First-principles data

- Al2LaY4, (11-20) slab, ca. 8 Å thick, in the ordered crystal's own setting, outermost Al sites occupied by Cd: LDA DOS within ~0.2 eV of EF 1.186 states/eV per atom
- La2Mg3Pd2 (space group C2/m): rev-vdW-DF2 DOS within ~0.2 eV of EF 0.616 states/eV per atom
- Mo3TaTi (space group Fmm2): HSE DOS within ~0.2 eV of EF 0.733 states/eV per atom
- Cu2Sc2Sn (space group Cmmm), (110) slab, 11.9 Å thick: HSE DOS within ~0.2 eV of EF 0.551 states/eV per atom
- Cu2In2Sb (space group C2/m), (010) slab, 11.5 Å thick: BEEF-vdW DOS within ~0.2 eV of EF 0.368 states/eV per atom
- IrRhZn4Si2 (space group P-6m2), (11-20) surface, 4.0 Å film: LDA DOS within ~0.2 eV of EF 0.590 states/eV per atom
- Hf2TaSe3Te3 (space group Cm): HSE06+D3(BJ) DOS within ~0.2 eV of EF 0.289 states/eV per atom
- AlInTe3 (space group R3m), freestanding sheet, 1 ML: optB88-vdW DOS within ~0.2 eV of EF 0.352 states/eV per atom
- F2O2Rb (space group C2/m), (100) slab, 10.0 Å thick: LDA DOS within ~0.2 eV of EF 0.561 states/eV per atom
- Zr2CoNi (space group P21/m), (010) surface, 4.0 Å film: HISS DOS within ~0.2 eV of EF 0.742 states/eV per atom
- RhV4 (space group C2/m): LDA DOS within ~0.2 eV of EF 0.861 states/eV per atom
- NNi2Sn2Sr2 (space group C2/m), (010) slab, 4.2 Å thick: HSE DOS within ~0.2 eV of EF 0.455 states/eV per atom